Compound; Case; Functional; Remark; Result
pseudomorphic W on Ir(100); 2 monolayers; r2SCAN+rVV10; -; "work function 4.90 eV; nearest-neighbor distance from the first layer to substrate Ir 2.68 Å; QTAIM (Bader) charge per atom of the first layer 0.61 e; surface-layer spin moment per atom, magnitude, from Hirshfeld analysis 0.00 μB; d-band center of the topmost atomic layer (EF = 0) -0.04 eV"
Ni(C2H4)Cl adsorbed on Al/Ni-terminated NiAl(110); -; rev-vdW-DF2; -; "net Bader charge of the adsorbate -0.91 e; ΔΦ (after minus before adsorption) at one adsorbate per 0.94 nm² -0.22 eV; highest-frequency harmonic mode of the adsorbate 3107 1/cm"
the second intermediate in the aqueous cleavage of the Ta-O bond of TaO(OH)2-OTaO(OH)2 (a cluster model of Ta2O5) by H2PO4⁻; "3 further explicit waters, etchant at 1 mol/L, a path on which the metal first binds the new group; at this point: with the bond whole and a new group other than water on the metal"; ωB97M-V/SMD//B3LYP-D4; -; "Ta-O Wiberg bond order (bond to the leaving group) 0.22; IAO net charge q(Ta) of the central atom 1.90 e; IAO charge q(O) of the leaving atom -0.82 e"
NF3 on a distorted clean cubic TaN(100) surface; coverage 0.65 per nm², reacted: split into N (on Ta) and 3 × F (on Ta), 3 F-N bonds opened; r2SCAN+rVV10; "this method missed its lab check; the thin slab distorts; the surface is metastable, as it has a lower form"; reactive adsorption energy relative to the gas-phase molecule (negative = exothermic) -14.43 eV
gas-phase reaction Y(hfac)3 → Y(hfac)2 + hfac; hfac: hexafluoroacetylacetonato; a collision-limit estimate on PBE0-D3(BJ); not checked against measurements; "upper-bound log10 k(p→∞) at 200 °C, with k in s⁻¹ -29.6; upper-bound log10 k(p→∞) at 300 °C, with k in s⁻¹ -20.7; upper-bound log10 k(p→∞) at 400 °C, with k in s⁻¹ -14.4"
a-InGaZnO (In:Ga:Zn = 4:1:1); "Ga atom (neighbours O at 1.83, 1.84 and 1.91 Å; H at 1.57 Å; nearest metal Ga at 2.98 Å; 1.57 Å from the defect) at an O vacancy holding one H (charge -1; as H on metal; the missing O was bonded to 2 In and 1 Ga; nearest metals In at 1.7 Å, In at 1.8 Å, In at 2.1 Å, In at 3.0 Å and In at 3.6 Å)"; LAK ΔSCF on r2SCAN geometries; "not checked against measurements; a learned potential made the glass; it may ionize in a larger cell; metals trap two of the electrons, and in HSE06 such forms are almost never as stable as charge +1; without the cell's charged background, about 0.2 eV higher per unit of positive charge"; Ga 2p BE shift vs. mean Ga BE of the defect-free film -0.23 eV
gas-phase reaction SnMe3(Me-amd) → SnMe3 + Me-amd; Me-amd: N,N'-dimethylacetamidinato; a collision-limit estimate on r2SCAN-D4//PBE0-D3(BJ); not checked against measurements; "upper-bound log10 k(p→∞) at 200 °C, with k in s⁻¹ -11.2; upper-bound log10 k(p→∞) at 300 °C, with k in s⁻¹ -5.8; upper-bound log10 k(p→∞) at 400 °C, with k in s⁻¹ -2.0"
loss of one I atom from adsorbed Al(C2H5)I to the Al/Sc-terminated Al3Sc(111) surface, leaving Al(C2H5)* and I*; -; rev-vdW-DF2; this method puts whole depositions too far uphill; surface reaction energy ΔE, each adsorbate in its own cell -0.12 eV
gallium antimonide; H_Sb; HSE06; "an unsure finite-size correction; a charge may not be stable; spin-orbit coupling matters here, and is left out"; "(0/+2) transition level above the valence band 0.16 eV; (0/+2) transition level below the conduction band 0.72 eV"
a-MoO3 surface (4.1 OH nm⁻²) representing the native oxide of molybdenum; reaction HfCp2Me2 → Hf(C5H5)2Me* + Me* (HfCp2Me2 = bis(cyclopentadienyl)dimethylhafnium), 1.46 nm² cell; r2SCAN+rVV10; "not checked against measurements; one patch of a glass that a learned potential made"; adsorbed-product state energy with respect to the isolated reactants -2.05 eV
oxygen vacancy near the a-HfO2/a-InGa3Zn2O8 interface; 5.0 Å into the amorphous InGa3Zn2O8 from interface 2, at a site bonded to 2 Ga + 1 In; TASK; "one site in one model; shallow levels aren't counted; a nearby site is lower; a lower state of another sort isn't counted; includes a wider rearrangement of the stack; a lower structure may be missing"; "equilibrium charge state for EF = E_VBM of a-InGa3Zn2O8 2 e; most stable charge state when EF lies at the CBM of a-InGa3Zn2O8 0.00 e"
amorphous SiC:H dielectric whose H atomic fraction is 42% (represented by Si40C44H60); one He atom, at one cell's bottleneck, centred 1.22 Å from the nearest atom of the undisturbed glass, closest contact He to H 2.04 Å; transition-state theory on r2SCAN+rVV10; "not checked against measurements; the glass is a bond-switching model; uncertain by an order of magnitude or more; a real film may be far more permeable"; "log10 of that cell's dilute-gas permeability in mol/(m s Pa) at 25 °C -18.3; log10 of that cell's dilute-gas permeability in mol/(m s Pa) at 200 °C -16.4; log10 of that cell's dilute-gas permeability in mol/(m s Pa) at 400 °C -15.4"